DFT results

- GaAs (space group P4$_2$/mnm), +3.6% biaxial strain in the (001) plane, other dimensions held: PBEsol energy difference ΔE with respect to the unstrained lattice 26.12 meV/atom, mean in-plane stress σ$_∥$ (positive = tensile) 4.372 GPa
- BiSbIn$_2$O$_6$ (space group Pmn2$_1$), +2% uniaxial strain along [001]: r2SCAN energy difference ΔE with respect to the unstrained lattice 2.281 meV/atom, uniaxial stress (tension positive) 2.696 GPa
- Cd$_2$Hg$_2$SeS$_2$Te (space group Pm), +1% uniaxial strain along [010]: PBEsol energy difference ΔE with respect to the unstrained lattice 0.379 meV/atom, uniaxial stress (tension positive) 0.434 GPa
- KNaPb$_2$Br$_6$ (space group R3), +0.8% uniaxial strain along [1-100]: PBEsol energy difference ΔE with respect to the unstrained lattice 0.085 meV/atom, uniaxial stress (tension positive) 0.098 GPa
- ZnO (space group P3m1), +2.4% biaxial strain in the (0001) plane: Tersoff (force field) energy difference ΔE with respect to the unstrained lattice 9.354 meV/atom, mean in-plane stress σ$_∥$ (positive = tensile) 5.281 GPa
- Mg$_3$ZnO$_4$ (space group P$\bar{6}$m2), +3% uniaxial strain along [11-20], other dimensions held: r2SCAN energy difference ΔE with respect to the unstrained lattice 5.670 meV/atom, uniaxial stress (tension positive) 5.601 GPa
- Mg$_6$SO$_3$Se$_2$ (space group P1), +3% biaxial strain in the (100) plane: SevenNet-0 (machine-learned potential) energy difference ΔE with respect to the unstrained lattice 12.22 meV/atom, mean in-plane stress σ$_∥$ (positive = tensile) 3.528 GPa
- Ba2Cu2Cd2S5 (space group C2/m), -1% uniaxial strain along [001]: PET-OMAD-S+D3(BJ) (machine-learned potential) energy difference ΔE with respect to the unstrained lattice 0.556 meV/atom, uniaxial stress (tension positive) -0.864 GPa
- HfSSe (space group P3m1), -1.6% biaxial strain in the (0001) plane: PET-OMat-S+D3(BJ) (machine-learned potential) energy difference ΔE with respect to the unstrained lattice 5.448 meV/atom, mean in-plane stress σ$_∥$ (positive = tensile) -2.422 GPa
- Rh$_4$Sn$_3$Pb$_5$ (space group P$\bar{4}$3m), +2.4% uniaxial strain along [110]: PBEsol energy difference ΔE with respect to the unstrained lattice 1.774 meV/atom, uniaxial stress (tension positive) 1.317 GPa
- ZnSe, +0.75% uniaxial strain along [110]: PBEsol energy difference ΔE with respect to the unstrained lattice 0.306 meV/atom, uniaxial stress (tension positive) 0.585 GPa
- InGa2AlSb4 (space group P-42m), -1% biaxial strain in the (001) plane: optB88-vdW energy difference ΔE with respect to the unstrained lattice 1.263 meV/atom, mean in-plane stress σ$_∥$ (positive = tensile) -0.643 GPa